Computed values

Task: estimate the DFT-PBE result for stishovite (SiO2) (P42/mnm).
Answer: E_f -2.62 eV/atom
Experimentally, it has a formation enthalpy of -874.4 kJ/mol, or -3.0207 eV/atom (stishovite, 298 K).

Q: What does DFT-PBEsol give for InGaAl6N8 (Pm) (+2.4% uniaxial strain along [010])?
A: The d_max from N to its first coordination shell is 2.143 angstrom and the mean lateral strain ε_lat is -0.621 %.

Q: What does DFT-PBE give for a nanosheet of GeSe2?
A: The IP is 4.93 eV.

Task: estimate the GFN1-xTB (tight binding) result for trigonal In3Al3P5As (P3m1).
Answer: bulk modulus B_0 67 GPa

Q: What does B3LYP give for CsCl-type CsAu (Pm-3m) (under uniaxial strain of -1% in the [110] direction)?
A: The calculated electronic band gap is 1.94 eV.
In the lab, unstrained CsAu (CsCl type, Pm-3m) shows an optical gap of 2.6 eV (298 K).

Task: estimate the optB88-vdW result for hexagonal Mo3ReS8 (P-6m2) (+0.8% (0001) biaxial strain).
Answer: calculated electronic band gap 0.00 eV

Task: estimate the DFT-PBE result for Ta3Nb3As2P4 (Cm).
Answer: atomic volume 16.5 Å^3/atom

Q: What does SevenNet-l3i5 (machine-learned potential) give for La2MnFeO6 (P4/mmm) (remark: without LO-TO splitting)?
A: The highest phonon wavenumber at q = 0 (without LO–TO splitting) is 627 1/cm.

Task: estimate the DFT-PBEsol result for hexagonal NbSiC2 (P63mc).
Answer: mass per unit volume 4.942 g/cm3, mean nearest-neighbour distance 1.953 angstrom, a-axis lattice constant 3.202 angstrom, unit-cell parameter c 10.97 angstrom and ⟨d⟩ from the Nb site to its 4 NNs 2.075 angstrom

Task: estimate the SCAN result for trigonal MgCd2PAs (P3m1) (under uniaxial strain of +2.4% in the [11-20] direction).
Answer: calculated electronic band gap 0.32 eV

Task: estimate the DFT-PBEsol result for cubic TiN (Fm-3m) (in the ZrN lattice).
Answer: elastic constant C44 125.9 GPa, Poisson's ratio ν_H in the Hill approximation 0.127, aggregate compressional wave velocity V_P 6.720 km s⁻¹, transverse acoustic velocity v_T in polycrystalline form 4.394 km s⁻¹ and θ_D^el 627.2 K
Experimentally, unstrained TiN (B1, Fm-3m) has a Debye temperature of 636 K (calorimetric, computed per mole of metal atoms, not per mole of all atoms, low-temperature specific heat). Experimentally, unstrained TiN (cubic, Fm-3m) has a Poisson's ratio of 0.19.

Task: estimate the DFT-PBEsol result for monoclinic PbCd5S2Se4 (Cm) (+1.5% uniaxial deformation along [010], cell otherwise fixed).
Answer: calculated electronic band gap 0.66 eV

Q: What does PBE0@PBE give for rhombohedral Na2Hf3Cl8 (R3m) (+3% (11-20) biaxial strain)?
A: The calculated minimum vertical band gap is 1.709 eV.

Task: estimate the SCAN result for monoclinic ordered GeSe0.5Te0.5 (Cm).
Answer: calculated minimum vertical band gap 0.770 eV

Task: estimate the PET-OMAD-S (machine-learned potential) result for tetragonal MoGeO4 (I-4m2) (remark: without LO-TO splitting).
Answer: highest phonon wavenumber at q = 0 (without LO–TO splitting) 698 1/cm

Task: estimate the DFT-PBEsol result for rhombohedral HfTi3NbN5 (R3m).
Answer: DOS near E_F (about ±0.2 eV) 0.388 states/eV per atom